Calculated properties

formula, space group, case, theory, remark, result, measured
trigonal La3SeS2, P-3m1, -, r²SCAN, -, computed band gap 0.00 eV, -
Zn2SiO4, Imma, -, HSE06, -, computed smallest direct gap 4.199 eV, "Zn2SiO4 (willemite, R-3): band gap = 5.4 eV"
orthorhombic AlGa6AsSb6, Imm2, under uniaxial strain of -0.5% in the [100] direction, PET-OMAD-S (machine-learned potential), -, volume 27.6 Å³ per atom, -
monoclinic AlLuCl6, C2, -, rVV10, -, bulk modulus 19 GPa, -
cubic ordered AlSb0.25As0.75, P-43m, -, PBEsol, -, mean electron mass 0.15 electron masses, -
monoclinic CdPbSTe, Cm, lattice fixed to that of PbGeSTe, PBEsol, -, lowest optical phonon at the zone centre (negative if imaginary) 32.00 cm⁻¹, -
tetragonal ordered Hf0.5Ti0.5Al, P4/mmm, +3% [001]/[110] shear strain, r²SCAN, -, mean distance to the nearest neighbour 2.881 Å; shortest distance from Ti to its first shell of neighbours 2.881 Å; longest distance from Ti to its first shell of neighbours 2.942 Å, -
TiAgCu2, I4/mmm, on the lattice of TiRhCu2, LDA, -, density of states within about 0.2 eV of the Fermi level 0.806 states/eV per atom; mean Fermi velocity 2.543 10⁵ m/s, -
A15 SnMo3, -, "-3% (001) biaxial strain, out-of-plane dimension fixed", HSE06, without LO-TO splitting, top optical phonon 290 cm⁻¹, -
orthorhombic ordered AlAs0.25Sb0.75, Amm2, under 3 GPa, LDA, -, computed band gap 0.47 eV, -
trigonal SnAgCsCl6, P312, +6.75% [11-20]/[1-100] shear strain, r2SCAN0, -, computed band gap 4.34 eV, -
trigonal TlPbRbBr6, P312, +0.75% equibiaxial strain in (11-20), DD-r2SCANH, -, computed band gap 3.34 eV, -
orthorhombic CdGePSb, I212121, -, PBEsol, -, lowest optical phonon at the zone centre (negative if imaginary) 41.16 cm⁻¹, -
rhombohedral NiTiSi4, R-3m, under uniaxial strain of -1.5% in the [11-20] direction, LDA, -, "density of states within about 0.2 eV of the Fermi level 0.355 states/eV per atom; energy relative to the unstrained cell 1.704 meV/atom; uniaxial stress, positive in tension -2.591 GPa", -
Cd6ZnTe7, R3m, -, Stillinger-Weber (force field), -, shear modulus (Hill average) 19.92 GPa; Young's modulus (Hill average) 51.99 GPa; elastic constant C11 75.00 GPa; elastic constant C12 31.79 GPa; elastic constant C13 28.17 GPa; elastic constant C33 73.71 GPa, -
rhombohedral Al3Ga2P3As2, R3m, -, HSEsol, -, computed smallest direct gap 2.158 eV, -